DFT results

According to PBEsol, ordered Sn$_{0.5}$Si$_{0.5}$O$_{2}$ (Cmmm, #65) (+2.4% biaxial strain parallel to (010)) has an E$_{strain}$ of 23.68 meV per atom and a mean in-plane stress σ$_{∥}$ (positive = tensile) of 15.36 GPa.
According to PET-OMAD-S+D3(BJ) (machine-learned potential), Bi2SbTe3 (P3m1) (-2% biaxial strain in the (0001) plane) has an E$_{strain}$ of 3.140 meV per atom and a mean in-plane stress σ$_{∥}$ (positive = tensile) of -0.847 GPa.
According to rev-vdW-DF2, SnPt$_{2}$S$_{3}$Se$_{3}$ (P3m1, #156) (under uniaxial strain of +1.5% in the [11-20] direction) has an E$_{strain}$ of 1.827 meV per atom and a uniaxial stress (tension positive) of 1.878 GPa.
At the GFN1-xTB (tight binding) level, CuAu-ordered GaInP2 (P-4m2) (+1.6% biaxial strain in the (001) plane) shows an E$_{strain}$ of 3.550 meV per atom and a mean in-plane stress σ$_{∥}$ (positive = tensile) of 1.452 GPa.